Computed values

Calculations on GaNbSe4 (P2/m) with PBEsol (remark: doubtful: it includes the strain energy of another functional's geometry) yield a formation energy from the elements of -0.51 eV/atom.
Calculations on Ga1 In1 O3 (C2/m) with rSCAN yield a formation energy from the elements of -1.90 eV/atom.
With LDA, we obtain for Al5 C4 Si2 Ta1 (P-3m1) a formation energy from the elements of -0.02 eV/atom.
Calculations on rutile-type SiO2 with LDA (remark: doubtful: it includes the strain energy of another functional's geometry) yield a formation energy from the elements of -3.06 eV/atom. As measured, it has a formation enthalpy of -874.4 kJ/mol (stishovite, 298 K).